At the r²SCAN+rVV10 level, a neutral Sn atom on Si's site in adsorbate-free Si(001)-(2×1) strained biaxially by +1.5% in the surface plane (surface supercell of 2.44 nm²) shows a ⟨d(Sn–host)⟩ for the bonds of Sn in the top atomic layer of 2.69 Å, a mean Sn–host bond length d_avg at a site in the second atomic layer of 2.60 Å, a mean length of the Sn atom's bonds to the host (in the third atomic layer (between the dimer rows)) of 2.58 Å, a mean length of the Sn atom's bonds to the host (in the fourth atomic layer (between the dimer rows)) of 2.58 Å, a mean length of the Sn atom's bonds to the host (in the fourth atomic layer (under a dimer row)) of 2.54 Å and a mean distance from tin in the sixth atomic layer to its bonded host neighbours of 2.54 Å.